When Zr3IrGa5 in #189 is calculated with HSE06, the density of states within about 0.2 eV of the Fermi level is 0.285 states/eV per atom.
We ran PBEsol on Rh3NiGa2 in P-3m1 and found that its density of states within about 0.2 eV of the Fermi level is 0.935 states/eV per atom, its spin polarisation near the Fermi level is -21.73 % and its largest spin moment on one atom is 0.462 μB.
When HfPtZn4 in #191 is calculated with LDA, the density of states within about 0.2 eV of the Fermi level is 0.267 states/eV per atom.
When Hf3Ti2In in #65 is calculated with r2SCAN+D3(BJ), the density of states within about 0.2 eV of the Fermi level is 1.102 states/eV per atom.
When InSH in P-6m2 is calculated with LDA, the density of states within about 0.2 eV of the Fermi level is 0.310 states/eV per atom and the mean Fermi velocity is 5.557 10⁵ m/s.
When NiCu3 in P4/mmm is calculated with PBEsol, the density of states within about 0.2 eV of the Fermi level is 0.588 states/eV per atom, the mean Fermi velocity is 4.799 10⁵ m/s, the Drude plasma energy (mean over directions) is 6.413 eV, the Drude plasma energy (in the basal plane) is 6.441 eV, the Drude plasma energy (along c) is 6.358 eV and the resistivity times mean free path, ρλ (mean over directions) is 7.033 10⁻¹⁶ Ω m².
We ran optB86b-vdW on RbNaIn2Si2 in #99 and found that its density of states within about 0.2 eV of the Fermi level is 0.187 states/eV per atom.
When TaNb3Ni2 in Amm2 (-0.8% biaxial strain in the (100) plane) is calculated with vdW-DF2, the density of states within about 0.2 eV of the Fermi level is 0.827 states/eV per atom.
When NiZn8 in #139 (lattice parameters set to NiAg8 values) is calculated with r2SCAN+rVV10, the density of states within about 0.2 eV of the Fermi level is 0.401 states/eV per atom.
We ran HSE06+D3(BJ) on TiSnS2Se2 in #6 (under 2 GPa) and found that its density of states within about 0.2 eV of the Fermi level is 0.097 states/eV per atom.
We ran HSE06 on NiAg2 in I4/mmm and found that its density of states within about 0.2 eV of the Fermi level is 0.410 states/eV per atom, its mean Fermi velocity is 6.928 10⁵ m/s, its shear modulus (Hill average) is 29.16 GPa, its Young's modulus (Hill average) is 80.55 GPa, its elastic constant C11 is 147.2 GPa and its elastic constant C12 is 82.61 GPa.
When AgCuAl2 in #139 is calculated with r2SCAN, the density of states within about 0.2 eV of the Fermi level is 0.352 states/eV per atom, the mean Fermi velocity is 8.994 10⁵ m/s, the Drude plasma energy (mean over directions) is 7.935 eV, the Drude plasma energy (in the basal plane) is 7.964 eV, the Drude plasma energy (along c) is 7.878 eV and the resistivity times mean free path, ρλ (mean over directions) is 8.492 10⁻¹⁶ Ω m².
We ran r2SCAN+rVV10 on D022 VNi3 (biaxial ε∥ = -1.5%, (001) plane) and found that its density of states within about 0.2 eV of the Fermi level is 0.634 states/eV per atom, its mean Fermi velocity is 2.964 10⁵ m/s, its energy relative to the unstrained cell is 5.474 meV/atom and its mean in-plane stress, positive in tension is -5.282 GPa.
When Nb3Mo5 in #65 is calculated with HSE06, the density of states within about 0.2 eV of the Fermi level is 0.398 states/eV per atom.
When SrAl in R-3m is calculated with PBEsol, the density of states within about 0.2 eV of the Fermi level is 0.638 states/eV per atom, the mean Fermi velocity is 3.206 10⁵ m/s, the Drude plasma energy (mean over directions) is 2.190 eV, the Drude plasma energy (in the basal plane) is 2.318 eV, the resistivity times mean free path, ρλ (mean over directions) is 42.30 10⁻¹⁶ Ω m² and the resistivity times mean free path, ρλ (in the basal plane) is 37.67 10⁻¹⁶ Ω m².
When CuSnSb in #31 is calculated with HSE12s, the density of states within about 0.2 eV of the Fermi level is 0.356 states/eV per atom.
When CoAlGe in #129 (biaxial ε∥ = +2%, (110) plane) is calculated with PBEsol, the density of states within about 0.2 eV of the Fermi level is 0.458 states/eV per atom, the spin polarisation near the Fermi level is 21.62 %, the largest spin moment on one atom is 0.386 μB, the energy relative to the unstrained cell is 9.178 meV/atom and the mean in-plane stress, positive in tension is 5.352 GPa.
We ran MS-B86bl on YTi2Al6 in #191 (lattice parameters set to YSc2Al6 values) and found that its density of states within about 0.2 eV of the Fermi level is 0.526 states/eV per atom.
We ran PBEsol+SOC on WFeCoSi in #216 and found that its density of states within about 0.2 eV of the Fermi level is 0.974 states/eV per atom, its largest spin moment on one atom is 1.237 μB and its largest orbital moment on one atom, in size is 0.063 μB.
When BaY3 in P4/mmm is calculated with BEEF-vdW, the density of states within about 0.2 eV of the Fermi level is 1.815 states/eV per atom and the mean Fermi velocity is 2.374 10⁵ m/s.
We ran r2SCAN on HfTaCu in P4/nmm and found that its density of states within about 0.2 eV of the Fermi level is 1.148 states/eV per atom, its Drude plasma energy (mean over directions) is 3.817 eV, its Drude plasma energy (in the basal plane) is 4.279 eV, its resistivity times mean free path, ρλ (mean over directions) is 10.39 10⁻¹⁶ Ω m², its resistivity times mean free path, ρλ (in the basal plane) is 8.217 10⁻¹⁶ Ω m² and its resistivity times mean free path, ρλ (along c) is 22.01 10⁻¹⁶ Ω m².
When Ru3LiSi2 in P4/mmm (on the lattice of Ru3ZnSi2) is calculated with PBEsol, the density of states within about 0.2 eV of the Fermi level is 0.722 states/eV per atom, the Drude plasma energy (mean over directions) is 6.445 eV, the Drude plasma energy (in the basal plane) is 7.389 eV, the Drude plasma energy (along c) is 3.924 eV, the resistivity times mean free path, ρλ (mean over directions) is 7.339 10⁻¹⁶ Ω m² and the resistivity times mean free path, ρλ (in the basal plane) is 5.824 10⁻¹⁶ Ω m².
We ran HSE06 on Cu2Al3 in I4/mmm and found that its density of states within about 0.2 eV of the Fermi level is 0.304 states/eV per atom.
When W3Ru in #221 is calculated with HSE06, the density of states within about 0.2 eV of the Fermi level is 0.833 states/eV per atom and the mean Fermi velocity is 6.306 10⁵ m/s.